Calculated properties

* gaseous BFBr⁺, singlet, cation of: bromofluoroboron: ωB97X-D3(BJ) Hirshfeld charge on the B atom 0.57 e, Hirshfeld charge on the F atom 0.04 e, Hirshfeld charge on the Br atom 0.39 e
* In2O3 in the amorphous phase, O atom (bonded to 3 In at 2.06 to 2.11 Å), melt-quench model no. 4, without defects: HSE06 on r2SCAN geometries (remark: such values missed their lab check; a learned potential made the glass) quadrupole coupling C_Q of ¹⁷O 6.36 MHz
* an isolated pair of neutral Cl and Ca atoms, lowest electronic state found, relative to the separate atoms: scalar-relativistic CCSD(T) (remark: not checked against measurements) interaction energy (1.1 Å apart) 57.42 eV, interaction energy (1.2 Å apart) 39.87 eV, interaction energy (1.3 Å apart) 28.11 eV, interaction energy (1.4 Å apart) 19.04 eV, interaction energy (1.5 Å apart) 12.13 eV, interaction energy (1.6 Å apart) 7.116 eV
* gas-phase dissociative electron attachment e⁻ + InMe(iBu) → InMe + iBu⁻: ωB97M-V//ωB97X-D3(BJ) (remark: not checked against measurements) thermochemical threshold energy at 0 K 0.92 eV
* gas-phase reaction Zn(dmae)2 → Zn(dmae) + dmae, dmae: 2-dimethylaminoethoxo: PBE0-D3(BJ) Zn-O distance to the leaving ligand in the reactant 1.863 Å, Zn-N distance to the leaving ligand in the reactant 2.182 Å, total Wiberg-Mayer bond order to the leaving ligand 0.48, Bader charge on the leaving ligand in the reactant -0.62 e, electronic dissociation energy to unrelaxed fragments 428 kJ/mol
* amorphous SiO2 surface bearing 4.1 OH groups per nm², MoO2Cl2 adsorbed on a full inhibitor layer of trimethoxy(phenyl)silane (bound by SiPh(OMe)3 + H* → SiC8H11O2* + CH4O; 2.1 per nm²), cell footprint 1.45 nm²: r2SCAN+rVV10 (remark: not checked against measurements; one patch of a glass that a learned potential made; the slab has a lower form) molecular adsorption energy (negative if bound) -0.73 eV
* amorphous phase of In-Ga-Zn-O with 4:1:1 cation stoichiometry, In atom (bonded to 6 O; 3.62 Å from the defect) at an O vacancy holding two H (charge 0; as two H on metals; the missing O was bonded to 2 In, 1 Ga and 1 Zn; nearest metals Ga at 2.0 Å, In at 2.4 Å, Zn at 2.4 Å, In at 2.5 Å and In at 3.2 Å): HSE06 on r2SCAN geometries (remark: such values missed their lab check, which had only other elements; a learned potential made the glass) quadrupole coupling C_Q of ¹¹⁵In 66 MHz
* Ir in Fm-3m, jump of one solute Pt atom into a neighboring Ir vacancy, 2.72 Å jump with fractional vector 0, 0.5, 0.5: r2SCAN meta-GGA (remark: not checked against measurements) energy barrier 1.95 eV
* N(CH3)3 adsorbed on the Cu(111) surface: detailed balance with unit sticking on optB88-vdW//rev-vdW-DF2 (remark: the same calculation in rev-vdW-DF2 missed its lab check on binding energies) log10 of the desorption rate constant in s⁻¹ (200 °C) 7.6, log10 of the desorption rate constant in s⁻¹ (300 °C) 9.1, log10 of the desorption rate constant in s⁻¹ (400 °C) 10.1
* PH3 adsorbed on Cl-terminated Si(100)-(2×1) with one Cl per dimer atom, adsorbed without dissociation, 0.85/nm²: r2SCAN+rVV10 deformation energy of the surface 0.00 eV, deformation energy of the adsorbate 0.00 eV, interaction energy of the deformed adsorbate and surface -0.15 eV, nonlocal dispersion term of the adsorption energy -0.10 eV, zero-point energy change on adsorption 0.02 eV, highest harmonic wavenumber of the adsorbate 2411 cm-1
* wurtzite Al0.75Sc0.25N with 6.25% Zn on the cation sublattice compensated by V_N on 2.08% of N sites, no applied stress, one SQS realization with cell contents Al33Sc12Zn3N47, uniformly poled (one domain): r2SCAN meta-GGA (remark: not checked against measurements) elastic constant C11 303 GPa, elastic constant C12 137 GPa, elastic constant C13 118 GPa, elastic constant C33 241 GPa, elastic constant C44 92 GPa
* TiSrO3 in Pm-3m, cubic, cubic perovskite, (001)[110] shear, remaining stress components relaxed: DFT (PBEsol) (remark: the same calculation in r2SCAN missed its lab check; in r2SCAN the structure is unstable, or nearly so, even before it's strained; earlier instabilities weren't tested) ideal shear strength (first peak of the true stress) 31.7 GPa
* Mo native oxide, modeled as a-MoO3 with 4.1 OH/nm², reaction O-H* + MoO2Cl2 → O-MoO2Cl* + HCl at a full inhibitor layer of butylphosphonic acid (bound by BuPO3H2 + OH* → PC4H10O3* + H2O; 3.4 per nm²), less one molecule per cell,, cell footprint 1.46 nm²: rev-vdW-DF2//r2SCAN+rVV10 (remark: not checked against measurements; one patch of a glass that a learned potential made; the reference layer relaxed to a lower form) reaction energy (from the separated reactants to the separated products) 0.23 eV
* an isolated pair of neutral Ar and Cd atoms, lowest electronic state found, spin-unrestricted: scalar-relativistic r2SCAN net number of unpaired spins (2.4 Å apart) 0.00, net number of unpaired spins (2.6 Å apart) 0.00, net number of unpaired spins (2.8 Å apart) 0.00, net number of unpaired spins (3 Å apart) 0.00, net number of unpaired spins (3.25 Å apart) 0.00, net number of unpaired spins (3.5 Å apart) 0.00
* OH-covered Cu2O(100) (5.6 bridging OH per nm²), a model for native Cu oxide, butanethiol adsorbed, cell footprint 1.43 nm²: transition-state theory on rev-vdW-DF2//r2SCAN+rVV10 (remark: not checked against measurements) Arrhenius activation energy of molecular desorption (250 °C) 0.56 eV, log10 of the rate constant of molecular desorption in s⁻¹ (150 °C) 10.6, log10 of the rate constant of molecular desorption in s⁻¹ (250 °C) 11.9, log10 of the rate constant of molecular desorption in s⁻¹ (350 °C) 12.7
* β-Si3N4 in P63/m, hexagonal, chromium atom occupying a silicon lattice site (Cr_Si): HSE06 hybrid DFT (remark: less sure for a partly filled d or f shell; the host's gap may be too narrow; this method missed its lab check) transition level above valence band (+1/0) 0.51 eV, transition level below conduction band (+1/0) 5.25 eV, transition level above valence band (0/-1) 2.55 eV, transition level below conduction band (0/-1) 3.22 eV, transition level above valence band (-1/-2) 4.16 eV, transition level below conduction band (-1/-2) 1.61 eV